Q: What does HSE06 on r2SCAN geometries give for an In atom (bonded to 6 O; 3.77 Å from the defect) at an O vacancy (charge +2; the missing O was bonded to 2 In and 1 Ga; nearest metals Ga at 2.4 Å, In at 2.5 Å, In at 2.5 Å, Ga at 3.0 Å and Zn at 3.1 Å) in a-InGaZnO4 (remark: such values missed their lab check, which had only other elements; a learned potential made the glass)?
A: The quadrupole coupling constant C_Q of ¹¹⁵In is -211 MHz.